Computed values

We ran DFT-PBE on Zn<sub>2</sub>MgSe<sub>3</sub> (P3m1) and found that its density is 4.400 g/cm³, its mean distance to the nearest neighbour is 2.497 Å, its lattice constant a is 4.111 Å, its lattice constant c is 10.11 Å and its mean distance from the Se site to its 4 nearest neighbours is 2.521 Å.
We ran DFT-PBEsol on AlGaMn<sub>4</sub>C<sub>2</sub> (P-6m2) and found that its density is 6.592 g/cm³, its mean distance to the nearest neighbour is 2.109 Å, its lattice constant a is 2.849 Å, its lattice constant c is 12.20 Å and its mean distance from the Mn site to its 3 nearest neighbours is 1.946 Å.
When FeRuY<sub>2</sub>Si<sub>2</sub> (P-4m2) is calculated with DFT-PBEsol, the density is 6.025 g/cm³, the mean distance to the nearest neighbour is 2.548 Å, the lattice constant a is 4.079 Å, the lattice constant c is 6.476 Å and the mean distance from the Y site to its 10 nearest neighbours is 3.014 Å.
We ran rev-vdW-DF2 on AlYB<sub>2</sub>N<sub>4</sub> (P-6m2) and found that its density is 3.442 g/cm³, its mean distance to the nearest neighbour is 1.836 Å, its lattice constant a is 3.180 Å, its lattice constant c is 10.66 Å and its mean distance from the Y site to its 3 nearest neighbours is 1.836 Å.
When InGa<sub>2</sub>P<sub>2</sub>Sb (P3m1) is calculated with DFT-PBE, the density is 4.723 g/cm³, the mean distance to the nearest neighbour is 2.452 Å, the lattice constant a is 4.170 Å, the lattice constant c is 10.23 Å and the mean distance from the In site to its 4 nearest neighbours is 2.637 Å.
We ran DFT-PBE on Au3AgSn4 (P2/m) and found that its density is 10.21 g/cm³, its mean distance to the nearest neighbour is 2.860 Å, its lattice constant a is 5.663 Å, its lattice constant b is 4.381 Å, its lattice constant c is 7.692 Å and its β of the conventional cell is 90.05 °.
When B2 NiSi is calculated with DFT-PBEsol, the density is 6.527 g/cm³, the mean distance to the nearest neighbour is 2.429 Å, the lattice constant a is 2.805 Å and the mean distance from the Ni site to its 8 nearest neighbours is 2.429 Å. In experiments on NiSi (B31 (MnP type), Pnma), the density is 5.86 g/cm³.
We ran DFT (LDA) on Bi3N5 (Imm2) and found that its density is 9.972 g/cm³, its mean distance to the nearest neighbour is 2.189 Å, its lattice constant a is 3.461 Å, its lattice constant b is 12.70 Å, its lattice constant c is 5.283 Å and its mean distance from the Bi site to its first shell of neighbours is 2.210 Å.